Task: estimate the r2SCAN result for the (100) surface of HfO₂ (space group Pca2₁, orthorhombic) (polar orthorhombic structure, axes b < c < a, 15.7 Å slab, cut between atomic planes 0.17 Å apart, with O outermost on both sides, reconstructed in a cell of 7.13 × 7.13 Å, on one of the slab's two faces, for the Hf atom 0.93 Å below the outermost atom) (remark: may depend on the slab's thickness; not fully relaxed).
Answer: Bader charge 2.60 e and nearest Hf–O separation 1.988 Å

Q: What does r2SCAN give for the (001) surface of BaTiO₃ (space group P4mm, tetragonal) (tetragonal perovskite structure, 16.5 Å slab, with a stepped cut in a cell of 7.94 × 7.94 Å, on one of the slab's two faces, for the outermost Ba atom) (remark: in r2SCAN the structure is unstable, or nearly so, even before it's strained; may depend on the slab's thickness)?
A: The q_Bader (lower of 2 distinct values) is 1.49 e, the Bader partial charge Q_B (max. of 2 distinct values) is 1.59 e, the nearest-neighbor Ba–O distance (smaller of 2 distinct values) is 2.479 Å and the nearest-neighbor Ba–O distance (larger of 2 distinct values) is 2.787 Å.

Task: estimate the r2SCAN result for the (100) surface of SiC (space group F4̄3m, cubic) (19.6 Å slab, cut between atomic planes 1.09 Å apart, with Si outermost on one side and C on the other, reconstructed in a cell of 4.35 × 4.35 Å, on the side cut with C outermost, for the Si atom 1.32 Å below the outermost atom) (remark: may depend on the slab's thickness).
Answer: Bader charge 2.09 e and nearest Si–C separation 1.829 Å

Q: What does r2SCAN give for the (100) surface of Si₂N₂O (space group Cmc2₁, orthorhombic) (sinoite structure, axes c < b < a, 17.8 Å slab, a cut that shares one atomic plane's atoms between the two sides, with O outermost on both sides, reconstructed in a cell of 7.33 × 7.33 Å at 97°, on one of the slab's two faces, for the outermost O atom) (remark: may depend on the slab's thickness; the clean faces are a reconstruction, which may need heat to form; the slab may have begun to change phase, so it may depend on the thickness)?
A: The Bader charge is -1.59 e and the nearest O–Si separation is 1.71 Å.